DFT results

Zn5CdO6 (space group C222), N(O) (next to 1 Cd and 3 Zn), 1 out of 12
functional: r2SCAN
lattice constant a: 4.628 Å
lattice constant b: 13.89 Å
lattice constant c: 4.653 Å
mean distance from the doped site to its 4 nearest neighbours: 2.019 Å
change in volume per atom: 0.156 %

Cd3BeSe4 (space group P-43m)
functional: PBEsol
shear modulus (Hill average): 20.39 GPa
Young's modulus (Hill average): 54.75 GPa
elastic constant C11: 74.82 GPa
elastic constant C12: 49.42 GPa
elastic constant C44: 28.01 GPa
Poisson's ratio (Hill average): 0.342

Ga3CuTi3 (space group C2/m), (001) facet, film thickness 13.4 Å
functional: PBEsol
surface energy: 1.90 J/m²

Sn2Hf3S2Se8 (space group P-3m1)
functional: r²SCAN+D3(BJ)
lattice constant a: 3.748 Å
lattice constant c: 30.77 Å

CsF2 (space group I4/mmm)
functional: HSE06
theoretical widest gap near the Fermi level: 3.660 eV
theoretical gap between filled and empty levels: 3.660 eV

Sn2CaTe3, film, in (001) orientation,, around 13 Å thick, {110} surface in the parent cubic setting, substitutional S on the outermost Te sites
functional: HSE06
ionization energy: 5.25 eV

PdCsCl3 (space group Ibam), (110) facet, film thickness 8.3 Å
functional: LDA
electron affinity: 4.56 eV

K3Na2I5 (space group Immm), (010) surface, 6.8 Å film
functional: PBEsol
electron affinity: 1.89 eV

NiAgCu2 (space group I4/mmm)
functional: WC
remark: doubtful: it includes the strain energy of another functional's geometry
formation energy: 0.16 eV per atom

HgAg2SiS2Se2 (space group C2)
functional: PBEsol
theoretical widest gap near the Fermi level: 0.291 eV
theoretical gap between filled and empty levels: 0.291 eV

Al2SrTe4 (space group Cccm), neutral Al(Te) (site 2 of 2), cell size N_atoms = 28
functional: r²SCAN+D3(BJ)
net spin moment of the cell: 1 μB
largest spin moment on one atom: 0.235 μB

Ga3Pd4Ca2Sb (space group P-4m2), neutral Va(Pd) (site 2 of 3), cell size N_atoms = 30
functional: AM05
density of states within about 0.4 eV of the Fermi level: 0.436 states/eV per atom

Al3Ga5N6As2 (space group P3m1), Ge(As) (next to 4 Ga), 1 out of 6
functional: HSE06
remark: doubtful
substitution energy: 0.38 eV

LaAuIn, (001) film, about 12 Å thick (on the ordered crystal's own axes), with Ca for the outermost La
functional: HSE06
work function: 3.03 eV

WTi2SiC4 (space group P3m1), Mo substituting for W, 1 in 4
functional: PBEsol+DMFT
largest lasting moment of a d shell in the paramagnet: 0.331 μB
largest instantaneous moment of a d shell: 1.774 μB

AlTi3O (space group Cmcm)
functional: AM05
density of states within about 0.4 eV of the Fermi level: 0.638 states/eV per atom

Al5In (space group P4/mmm), Ge(Al) (site 1 of 3), 1 out of 20
functional: HSE06
substitution energy: 0.38 eV

NaHF2 (space group Pnnm), (001) facet, film thickness 6.9 Å
functional: r2SCAN
ionization energy: 8.68 eV

Ti4HfC5 (space group C2/m)
functional: PET-OMat-S (machine-learned potential)
bulk modulus: 239 GPa

BeAg2I4 (space group I-42m)
functional: SevenNet-0 (machine-learned potential)
remark: without LO-TO splitting
highest zone-center phonon: 445 cm⁻¹

Ga2In3Te5 (space group I4/mmm), (110) facet, film thickness 12.1 Å
functional: HSE06
remark: doubtful: it includes the strain energy of another functional's geometry
surface energy: 0.16 J/m²

Sc3Ni2Ga (space group P4/mmm)
functional: r2SCAN
formation energy: -0.55 eV per atom

Sn3CaS4 (space group Cmmm), As(S) (next to 2 Ca and 4 Sn), 1 out of 16
functional: LDA
substitution energy: 1.51 eV

AlCoTi (space group I4mm), Zr(Ti), 1 out of 9
functional: r2SCAN
substitution energy: 0.37 eV

Rh5Sc6Ge (space group Immm), neutral Va(Rh) (site 1 of 3), 24-atom supercell, referenced to the pure elements
functional: r²SCAN-L
remark: doubtful: it includes the strain energy of another functional's geometry
formation energy: 1.78 eV

AlBAs2 (space group P-4m2), (100) facet, film thickness 5.5 Å
functional: PET-OMat-S (machine-learned potential)
surface energy: 0.77 J/m²

AgZn2 (space group P63/mmc)
functional: HSE03
theoretical band gap: 0.00 eV

NaCrSe2 (space group P-3m1), neutral Se interstitial, 36-atom cell
functional: HSE06
theoretical widest gap near the Fermi level: 1.439 eV
theoretical gap between filled and empty levels: 1.439 eV
net spin moment of the cell: 27 μB
largest spin moment on one atom: 3.195 μB

Zn4CdSe4Te (space group I-4m2)
functional: PBEsol
hole mass (harmonic mean over directions): 0.190 m_e
shear modulus (Hill average): 24.22 GPa
Young's modulus (Hill average): 63.91 GPa
elastic constant C11: 97.99 GPa
elastic constant C12: 29.96 GPa

AlNiSc2 (space group Pmm2), neutral Va(Sc) (14-fold site), 32-atom supercell, referenced to the pure elements
functional: PET-OMat-S (machine-learned potential)
formation energy: 2.11 eV

AgMgCa4 (space group P4/mmm), neutral Ag(i), cell size N_atoms = 24
functional: r²SCAN+SOC
density of states within about 0.4 eV of the Fermi level: 0.800 states/eV per atom

Ni4Co8WTaTi2 (space group Fmm2)
functional: r2SCAN
magnetic moment: 0.28 μB per atom